{"compound": "rubidium mercury nickel fluoride (Rb2HgNiF6)", "space_group": "#225", "method": "r2SCAN+U", "magnitude of e²qQ/h at the Ni site [MHz]": 0.096, "highest NQR transition frequency for Ni [MHz]": 0.048, "EFG Vzz (F) [×10²¹ V/m²]": 11.2, "(Vxx − Vyy)/Vzz at the F site": 0.00}
{"compound": "hafnium gallium boride (Hf6Ga2B)", "space_group": "#189", "method": "r²SCAN", "magnitude of e²qQ/h at the B site [MHz]": 1.12, "highest NQR transition frequency for B [MHz]": 0.559}